With DFT-PBEsol, we obtain for the band of the antisymmetric N-C stretch of CH3 bonded to N (mixed with the rock of CH3 bonded to N; the lower in wavenumber of 2 such; one mode per cell) at the reacting site after the step O-H* + SiMe2(NMe2)2 → O-SiMe(NMe2)2* + CH4 on alpha-cristobalite SiO2 (101) surface carrying 4.9 × 10¹⁴ single silanols/cm² (1.6 nm² cell) (remark: not checked against measurements; the product may have lower forms) an infrared intensity (per cell, field normal to the surface) of 3.3 km/mol.